With PBEsol, we obtain for a neutral Ni monovacancy (V_Ni) in MgNiO3 in R-3 (40 atoms per supercell) (remark: doubtful: the cell's symmetry or starting geometry may have kept it from a lower structure) a theoretical largest energy gap near the Fermi level of 0.652 eV and a theoretical HOMO-LUMO gap of 0.000 eV.

Calculations on a C-for-N substitution (C_N) (4-fold site) in LiCaMgSiN3 in C2/m (1 of 12 replaced) with PBEsol yield a total spin moment ms of the cell of 1 Bohr magnetons and a maximum atom-resolved spin moment of 0.325 Bohr magnetons.

With mBEEF, we obtain for Hf2TiN in Immm a density of states N(E) averaged over approximately EF ± 0.4 eV of 0.604 states/eV per atom.

Calculations on the (11-20) surface of SnGeSeTe in R3m (8.4 Å film) with r2SCAN yield a VBM depth below vacuum of 4.94 eV.

Calculations on NbMo3Al4 in I4mm with HSE06 yield a longitudinal sound velocity vl (polycrystalline) of 6.763 km/s, a transverse sound velocity vt of the polycrystalline aggregate of 3.799 km/s and a ΘD (elastic) of 503.6 K.

Calculations on a Pd-for-Ag substitution (Pd_Ag) in Ba3Au3Ag2 in P21/m (1 of 8 replaced) with rev-vdW-DF2 (remark: doubtful: it includes the strain energy of another functional's geometry) yield a substitution energy of -0.26 eV.

Calculations on a (10-10) slab of BaTaSe3 in P63/mmc (18.4 Å slab) with r2SCAN yield a workfunction of 3.16 eV.

Calculations on neutral P on the S site (P_S) in CaPS3 in R-3 (40-atom supercell, referenced to the pure elements) with r2SCAN+D3(BJ) yield a defect formation energy of 2.72 eV.

With HSE12s, we obtain for a (010) slab of Zr2Ru3PdSi3 in Amm2 (5.4 Å slab) a workfunction of 3.83 eV.

Calculations on Zr4CoIrPt2Cu4Al4 in I-42m with PBEsol yield a density of states N(E) averaged over approximately EF ± 0.4 eV of 0.536 states/eV per atom, a highest Γ-point phonon frequency of the simulation cell of 307.0 1/cm and an energy of mixing ΔE_mix (reference states: Zr2IrPtCu2Al2 and Zr2CoPtCu2Al2, both in space group P-4m2) of -3.606 meV per atom.

With PBEsol, we obtain for an Ag-for-Cu substitution (Ag_Cu) in Ti4Cu2O in Fd-3m (1 of 8 replaced) a unit-cell edge length a of 11.36 Å, a doped-site bond distance d_avg, averaged over the 12 nearest neighbours of 2.746 Å and a volumetric strain based on volume per atom of 1.591 %.

With PBEsol, we obtain for ZnCd3Se8 in R-3 (remark: doubtful) a static εr of 21.2.

Calculations on CsRbLiDyBr6 in Pmmm with PBEsol yield a density ρ of 4.411 g/cm3, a ⟨dNN⟩ of 2.946 Å, a unit-cell edge length a of 5.537 Å, a unit cell dimension b of 7.661 Å, a c-axis lattice parameter of 7.698 Å and a mean separation ⟨d⟩ between rubidium and its 12 closest neighbors of 3.856 Å.

Calculations on a (110) slab of TiMnAl2 in P4/mmm (7.8 Å slab) with r2SCAN yield an E_surf of 1.73 J/m^2.

Calculations on a neutral Au monovacancy (V_Au) in La2Rh3Au in R-3m (24 atoms per supercell) with r2SCAN+SOC yield a density of states N(E) averaged over approximately EF ± 0.4 eV of 0.656 states/eV per atom.

With HSE06, we obtain for the (10-10) surface of La2PtAs2 in P63/mmc (3.8 Å film) (remark: doubtful: it includes the strain energy of another functional's geometry) an E_surf of 1.17 J/m^2.

Calculations on a (110) slab of PdAu2Sn2Sb2 in C2/m (3.9 Å slab) with AM05 yield a density of states N(E) averaged over approximately EF ± 0.2 eV of 0.260 states/eV per atom.

Calculations on AlInSe2 in Cm with B1WC yield a theoretical band gap of 1.96 eV.

Calculations on an Ir-for-vanadium substitution (Ir_V) in a sheet of PdV2Te6 (1 of 6 replaced) with LDA (remark: doubtful) yield a workfunction of 5.00 eV.

With PBEsol, we obtain for a (110) slab of Mg4ScRh5 in P4/mmm (6.6 Å slab) a workfunction of 4.37 eV.

Calculations on the (100) surface of MgIrGe in P4/nmm (6.1 Å film) with HSE12 yield a theoretical band gap of 0.00 eV.

Calculations on a (110)-oriented slab of HfPdCu (≈7-Å-thick layer) with r2SCAN yield a density of states N(E) averaged over approximately EF ± 0.2 eV of 0.608 states/eV per atom.

With r2SCAN, we obtain for a (11-20) slab of Ca2NBr in R-3m (3.7 Å slab) a ⟨dNN⟩ of 2.402 Å, a separation of the film's two opposite outermost atomic planes of 2.549 Å and a shortest interatomic contact of 2.205 Å.

Calculations on PrIr2Ge2 in P4/nmm with PBEsol+SOC yield a theoretical band gap of 0.00 eV.